- zirconium(IV) molybdate (P3̄m1): r²SCAN+rVV10 shifted to the HSE06 gap n_o(589 nm) 2.09, refractive index along the c axis at 589 nm 2.13